Formula; Space group; Case; Theory; Remark; Result
CaCl2; -; thin film exposing the (101) face, thickness: approx. 14 Å; optB88-vdW; -; CBM depth below vacuum 2.19 eV
Na3H2I; Immm; (0 1 0) slab, film thickness 9.4 Å; r²SCAN; -; calculated direct gap E_g,dir 4.336 eV
CaYO4; Cm; P substituting for O (site 2 of 4), 6.25% P; PBEsol; -; density of states within about 0.4 eV of the Fermi energy 0.532 states/eV per atom
AlGa8Ni6; R-3; Ge incorporated on the Ga sublattice (Ge_Ga) (6-fold site), 1-in-16 replacement; r²SCAN; -; "lattice parameter a 6.956 Å; unit cell dimension c 14.56 Å; average distance from the dopant site to its 6 nearest neighbors 2.391 Å; per-atom volume change ΔV/V_0 0.015 %"
NaAl11N12; R3; far pair; HSE06; -; "calculated largest E_g near the Fermi energy 2.625 eV; calculated energy gap between occupied and unoccupied states 1.123 eV; largest local spin magnetic moment μ_spin 0.529 μ_B"
FeTlNa2O4; P2/m; Hf incorporated on the Tl sublattice (Hf_Tl), 1-in-4 replacement; PBEsol+U; doubtful: the moment doesn't fit the electron count, so bands are partly filled on this k-mesh; "calculated largest E_g near the Fermi energy 1.054 eV; calculated energy gap between occupied and unoccupied states 0.000 eV"
Pd6Ca2Sb; C2/m; (1 0 0) slab, film thickness 9.5 Å; r²SCAN; -; "nearest-neighbor distance averaged over all atoms 2.670 Å; separation of the film's two opposite outermost atomic planes 7.471 Å; shortest interatomic distance 2.539 Å"
PdZr2Si2; Immm; -; SevenNet-0 (machine-learned potential); -; bulk elastic modulus 157 GPa